Task: estimate the DFT-PBEsol result for CoCuTe4 (space group P21/c).
Answer: mean density of states in a window of roughly ±0.4 eV centred on EF 0.416 states/eV per atom

Q: What does DFT-PBEsol give for La2MnAlO6 (space group P4/mmm)?
A: The mean density of states in a window of roughly ±0.2 eV centred on EF is 0.199 states/eV per atom and the spin polarisation in the vicinity of the Fermi level is -44.58 %.

Q: What does PBE+D3(BJ) give for MoW₃Se₈ (space group Pmm2) (uniaxially strained by +2.4% along [010])?
A: The mean atomic volume is 20.3 Å³/atom.

Q: What does r2SCAN+rVV10 give for In₃Au (space group Immm)?
A: The mean density of states in a window of roughly ±0.2 eV centred on EF is 0.370 states/eV per atom.